Calculated properties

Compound	Space group	Case	Functional	Electron work function [eV]
V2NAs	P63/mmc	(11-20) surface, 6.1 Å film	HSE06	4.5
Sr2Rh3Sb4	Fmmm	(001) surface, 6.6 Å film	HSEsol	3.8